Calculated properties

## C on Si's site with added H near the interface of nitrided SiO2 on the polar faces of 4H-SiC, 5.8 Å into the 4H-SiC from interface 1, the Si face, (0001), of 4H-SiC against nitrided SiO2
HISS results
remark: one site in one model; not checked against measurements
binding energy with respect to atomic H (positive = exothermic binding), q = +1 → +1: 3.66 eV
binding energy with respect to atomic H (positive = exothermic binding), q = 0 → 0: 2.21 eV
binding energy with respect to atomic H (positive = exothermic binding), q = -1 → -1: 2.85 eV
energy gained on binding a free H atom with the Fermi level at the top of the 4H-SiC valence band: 3.66 eV
H removal energy referenced to the free atom at E$_F$ = (E$_c$ + E$_v$)/2 of 4H-SiC (positive if bound): 2.21 eV
BE w.r.t. free H atom (positive = bound, E$_F$ at 4H-SiC CB edge): 2.74 eV